{"compound": "Ge", "system": "defect pair of Ga on a lattice site and N on a lattice site (GaGe–NGe), at the measured lattice, charge 0, C3v symmetry, local vibrational mode: the highest of 2, 2-fold degenerate", "method": "PBEsol", "harmonic frequency calculated in the 64-atom host supercell with one k-point [cm^-1]": 403}
{"compound": "otherwise Cl-terminated Si(001)-2×1", "system": "band of the Si-H stretch of SiH bonded to three Si (one mode per cell) at the reacting site after the step H2Se(g) → SeH* + H* (at the two atoms of one dimer (bare Si and bare Si)), 2.4 nm² cell", "method": "PBEsol", "remark": "not checked against measurements; the product may have lower forms", "infrared band strength per cell for out-of-plane polarisation [km/mol]": 2.0}
{"compound": "polar orthorhombic (Pca21) ZrO2 with N on 1.56% of the anion sites and F on 1.56% of the anion sites", "system": "stress-free, Zr32O62NF cell", "method": "r²SCAN+rVV10", "mean anion polar displacement (fluorite reference) [Å]": 0.285}
{"compound": "Si2N2O", "space_group": "Cmc21", "system": "B on Si's site next to F on O's site, charge -1, spin 1/2, about C1 symmetry, nucleus: N with 3 Si at 1.69 to 1.79 Å, 1.79 Å from the atom with the most spin", "method": "PBEsol on HSE06 geometries", "remark": "this charge is never the stable one", "¹⁴N isotropic hyperfine coupling constant [MHz]": 10.9, "¹⁴N anisotropic hyperfine constant b (A∥ = a + 2b) [MHz]": 1.22, "¹⁴N nuclear quadrupole coupling constant [MHz]": -2.04, "Voronoi spin population of the atom [electrons]": 0.028}
{"compound": "monoclinic ZrO2", "system": "substitutional Pt impurity at the Zr site (PtZr), charge -1, spin 1/2, about C1 symmetry, nucleus: Zr with 7 O at 1.99 to 2.32 Å, 3.97 Å from the atom with the most spin", "method": "PBEsol on HSE06 geometries", "remark": "hardly checked against measurements for such a metal; this charge is never the stable one; the isotropic part is numerically unsure by about 3 MHz; the isotropic part lacks core polarization", "⁹¹Zr isotropic hyperfine coupling constant [MHz]": -3.51}
{"compound": "NH2/NH-terminated β-Si3N4(0001) (6.0 NH2 nm⁻², 6.0 NH nm⁻²)", "system": "gain peak (mostly the antisymmetric N-H stretch of weakly hydrogen-bonded NH2 bonded to Hf and Si) in the infrared difference spectrum (after less before, reacting groups only, field normal to the surface, 20 cm-1 line width) of the step N-H* + HfCl4 → N-HfCl3* + HCl, 1.5 nm² cell", "method": "r²SCAN+rVV10", "remark": "such values missed their lab check in r2SCAN+rVV10; the product may have lower forms", "harmonic frequency [cm^-1]": 3557}
{"compound": "Ti_W in freestanding 1L WS2 (2H phase, biaxial strain ε = +2%)", "method": "r²SCAN+rVV10", "remark": "a lower bound, as the guest's own compounds aren't counted; not checked against measurements", "zero-charge defect formation energy, tungsten-rich growth conditions, bulk hcp Ti as reference phase [eV]": -0.91, "zero-charge defect formation energy, sulfur-rich growth conditions, bulk hcp Ti as reference phase [eV]": -3.42}
{"compound": "Al(Me-amd)Cl adsorbed on Al-terminated Ni2Al3(10-11)", "system": "Me-amd: N,N'-dimethylacetamidinate", "method": "optB88-vdW//rev-vdW-DF2", "remark": "the same calculation in rev-vdW-DF2 missed its lab check", "E_form (ref. Al(s), CH4(g), NH3(g), HCl(g), H2(g)) [eV]": -0.47}
{"compound": "tetragonal GeO2", "system": "substitutional vanadium impurity at the Ge site, charge -1, spin 1, about D2h symmetry, nucleus: Ge with 6 O at 1.84 to 1.93 Å, 2.87 Å from the atom with the most spin, mean of 2 alike", "method": "HSE06", "remark": "the isotropic part lacks core polarization", "smallest-magnitude principal value of the ⁷³Ge hyperfine tensor [MHz]": -13.0, "⁷³Ge principal hyperfine coupling constant of intermediate magnitude [MHz]": -13.0, "principal ⁷³Ge HFCC of greatest magnitude [MHz]": -13.5}
{"compound": "ZrN", "space_group": "Fm-3m", "system": "B trapped at a vacancy of N, B next to 6 Zr, including the vacancy's formation, B taken from α-rhombohedral B, removed N referred to the pure element", "method": "RPBE on rescaled r²SCAN geometries", "remark": "not checked against measurements", "solution energy without ZPE correction [eV]": 1.67}
{"compound": "gas-phase dissociation PdCl2(cod) → PdCl2 + cod", "system": "cod: 1,5-cyclooctadiene", "method": "r²SCAN-D4//ωB97X-D3(BJ)", "remark": "not checked against measurements", "bond dissociation energy at 0 K [eV]": 2.91}
{"compound": "plasma-free ALD of iridium on the (111) face of iridium (first pulse Ir(MeCp)(1,5-cyclooctadiene), second pulse NH3)", "system": "doses: 10 Pa for 2 s then 100 Pa for 10 s, with 5 s purges, cod: 1,5-cyclooctadiene", "method": "a mean-field microkinetic model on rev-vdW-DF2 (worse than guessing on published processes)", "remark": "this model missed its lab check; the model has no sink for the precursor's carbon, so any that stays limits growth; no growth of Ir, with solid C favoured; that may be false, as this functional puts deposition too far uphill; not yet steady", "net Ir atom uptake per ALD cycle at 400 °C [atoms/nm²]": 0.00}